Calculated properties

Task: estimate the rVV10 result for a sheet of Y2GeCl2 (P-3m1) (1 layer).
Answer: ionization potential 4.41 eV

Q: What does HSE give for the (110) surface of LiCaCoH6 (F-43m) (9.4 Å film)?
A: The ionization potential is 6.55 eV.

Q: What does r²SCAN give for the (010) surface plane of BaMo2F8 (Immm, orthorhombic) (d_slab = 4.2 Å) (remark: not the ground state)?
A: The ionization potential is 5.40 eV.

Task: estimate the HSE result for the (001) surface of In2GaAlSe6 (C2/c) (5.3 Å film).
Answer: ionization potential 6.14 eV

Task: estimate the HSE03 result for the (110) surface plane of BeCdO2 (I-42d, tetragonal) (d_slab = 6.5 Å).
Answer: ionization potential 6.52 eV

Task: estimate the HISS+SOC result for the (001) surface plane of Ca2GeS4 (Fddd, orthorhombic) (d_slab = 11.3 Å).
Answer: ionization potential 7.20 eV

Task: estimate the HISS result for the (11-20) surface plane of YZnAsO (R-3m, rhombohedral) (d_slab = 7.8 Å).
Answer: ionization potential 4.67 eV

Task: estimate the r²SCAN result for the (110) surface plane of TlCu3Se2 (C2/m, monoclinic) (d_slab = 11.1 Å).
Answer: ionization potential 4.48 eV

Q: What does HSE give for the (010) surface plane of CsSnSb (C2/m, monoclinic) (d_slab = 8.9 Å)?
A: The ionization potential is 3.73 eV.

Task: estimate the HSE result for the (010) surface plane of In2Al2PSb3 (Cm, monoclinic) (d_slab = 6.6 Å).
Answer: ionization potential 5.32 eV

Q: What does SCAN give for a two-dimensional structure of PbAt2 (P6_3mc, hexagonal) (2-layer stack)?
A: The ionization potential is 6.00 eV.

Task: estimate the GGA-PBEsol result for the (11-20) surface plane of SrAgP (P6_3/mmc, hexagonal) (d_slab = 4.4 Å).
Answer: ionization potential 3.58 eV

Q: What does GGA-PBEsol give for the (11-20) surface plane of AuAlS2 (R-3m, rhombohedral) (d_slab = 12.3 Å)?
A: The ionization potential is 5.88 eV.

Experimentally, ZnO (P63mc) has an ionisation energy of 7.7 eV (hole-blocking layer, quoted as HOMO level).
Task: estimate the GGA-PBEsol result for the (100) surface of ZnO (Pnma) (8.5 Å film).
Answer: ionization potential 5.97 eV

Task: estimate the HSE result for the (010) surface of Nb2VSe4 (C2/m) (6.9 Å film) (remark: not the ground state).
Answer: ionization potential 4.91 eV

Q: What does HSE12 give for the (010) surface plane of Ba2GaSnAs (P2_1/m, monoclinic) (d_slab = 4.6 Å)?
A: The ionization potential is 3.75 eV.